Calculated properties

Task: estimate the PBEsol result for Ti2V13W12 (#8) (dopants far apart).
Answer: density of electronic states g(E) within roughly 0.4 eV on either side of the Fermi level 1.065 states/eV per atom

Q: What does PBEsol give for B at the N position (site 1 of 2) in beta-dichromium nitride (#162) (dopant: B, 11.1%)?
A: The cell parameter a is 4.754 Å, the lattice parameter c is 4.343 Å, the ⟨d⟩ from the doped site to its 6 NNs is 2.009 Å and the volumetric strain based on volume per atom is 1.130 %.

Task: estimate the r2SCAN result for Hg substituting for Zn (next to 12 Zn) in VZn7 (Fm-3m) (1 in 28) (remark: doubtful).
Answer: energy of substitution 0.24 eV

Q: What does PET-OMAD-S (machine-learned potential) give for Ga3NAsSb (#8)?
A: The E_form is -0.14 eV/atom.

Q: What does r2SCAN give for a neutral Ir vacancy (site 2 of 2) in VMoIr6 (P-6m2) (24-atom cell, from the pure elements)?
A: The formation energy is 2.70 eV.

Task: estimate the r2SCAN result for the (100) face of CrCo5 (#12) (film thickness 11.0 Å) (remark: doubtful).
Answer: net magnetic moment μ 1.55 μB per atom

Q: What does rVV10 give for ScInTe3 (#36)?
A: The V/N is 33.9 Å³ per atom.

Task: estimate the PBEsol result for a (0001) surface slab of RuIr2Co2 (about 10 Å thick, orientation given in the ordered crystal's axes, with silver in place of the outermost iridium) (remark: doubtful).
Answer: net magnetic moment μ 0.49 μB per atom